Computed values

[r2SCAN molecular dynamics] bare Si(100), with buckled dimers (p(2×2)), one impact of a neutral 50 eV Xe atom, incident along the normal, on a line that passes 1.79 Å from Si at the top and 0.84 Å from Si 1.4 Å below the top, slab at 0 K, depths below the host's highest atom, negative above it (remark: one trajectory, not a mean): gain in potential energy (at 1.3 fs) = -0.01 eV, gain in potential energy (at 8.9 fs) = 0.07 eV, gain in potential energy (at 16.5 fs) = 0.45 eV, gain in potential energy (at 24.1 fs) = 1.58 eV, gain in potential energy (at 31.9 fs) = 3.94 eV, gain in potential energy (at 40.1 fs) = 7.51 eV
[LAK ΔSCF on r2SCAN geometries] amorphous In-Ga-Zn-O (In:Ga:Zn = 1:4:1), Zn atom (with a share of the trapped electrons; neighbours O at 2.06, 2.16, 2.21, 2.22 and 2.41 Å; nearest metal Ga at 2.56 Å; 5.58 Å from the defect) at interstitial H (charge -1; as a hydroxyl; nearest metals Ga at 2.4 Å, Ga at 2.6 Å, Zn at 2.7 Å, Ga at 2.8 Å and In at 3.0 Å) (remark: not checked against measurements; a learned potential made the glass; it may ionize in a larger cell; metals trap two of the electrons, and in HSE06 such forms are almost never as stable as charge +1; without the cell's charged background, about 0.2 eV higher per unit of positive charge): core-level Zn 2p binding-energy shift (relative to its element's mean in the defect-free film) = -0.28 eV
[r2SCAN on HSE06 geometries] gallium nitride, magnesium at the gallium position paired with zinc at the gallium position (Mg_Ga–Zn_Ga), charge 0, spin 1, about Cs symmetry, nucleus: N with 2 Ga at 1.92 Å, 1 Zn at 2.08 Å and 1 Mg at 2.09 Å, with the most spin (remark: probably depends on the cell's size; in a test radical the isotropic part was over 25% off the all-electron value): isotropic ¹⁴N hyperfine coupling a = 15.3 MHz, axial ¹⁴N hyperfine coupling b (A∥ = a + 2b) = 11.0 MHz
[DFT (r2SCAN)] amorphous In-Ga-Zn-O (In:Ga:Zn = 2:3:1), H atom (neighbours In at 1.75 Å (which has 4 O), Ga at 1.86 Å (3 O); nearest O at 2.34 and 2.36 Å) at an O vacancy with one H 2.9 Å away (charge -1; as H on metal; the missing O was bonded to 1 In and 2 Ga; the metals nearest to the vacant site are Ga at 1.4 Å, Ga at 1.6 Å, In at 2.2 Å, Ga at 2.8 Å and Ga at 3.5 Å) (remark: such values missed their lab check, which had only other elements; a learned potential made the glass; metals trap two of the electrons, and in HSE06 such forms are almost never as stable as charge +1): quadrupole coupling C_Q of ²H = 0.078 MHz, field-gradient asymmetry η = 0.16
[HSE06 on r2SCAN+rVV10 geometries] Zn/W-codoped ZrO2 in the antipolar Pbca phase, 6.25 cation% Zn and 6.25 cation% W, stress-free, one quasi-random Zr28Zn2W2O64 cell (remark: not checked against measurements): energy relative to the polar Pca21 phase = 2.4 meV per formula unit
[r2SCAN on r2SCAN+rVV10 geometries] 2H-WS2 (P63/mmc) with N on 1% of the S sites (3.7×10²⁰ cm⁻³), bulk layered crystal, periodic array of neutral dopants, at the undoped r2SCAN+rVV10 lattice, no spin-orbit coupling (remark: not checked against measurements): spectral weight kept by the unfolded band (at the Fermi surface) = 55 %, share of the band on N (at the Fermi surface) = 8.8 %, share of the band on the replaced atom before doping (at the Fermi surface) = 0.3 %
[r2SCAN on HSE06 geometries] aluminum nitride, rhenium at the aluminum position (Re_Al), charge -1, spin 5/2, about C3v symmetry, nucleus: N with 3 Al at 1.85 Å and 1 Re at 2.09 Å, 2.09 Å from the atom with the most spin (remark: in a test radical the isotropic part was over 25% off the all-electron value): isotropic ¹⁴N hyperfine coupling a = 1.23 MHz, axial ¹⁴N hyperfine coupling b (A∥ = a + 2b) = -0.63 MHz
[LAK on r2SCAN geometries] amorphous In-Ga oxide (In:Ga = 1:2), Ga atom (bonded to 5 O; 3.96 Å from the defect) at an O vacancy (charge 0; the missing O was bonded to 3 In and 1 Ga; nearest metals In at 1.7 Å, Ga at 2.1 Å, In at 2.3 Å, In at 2.4 Å and Ga at 3.0 Å) (remark: such values missed their lab check; a learned potential made the glass): quadrupole coupling C_Q of ⁷¹Ga = 11.8 MHz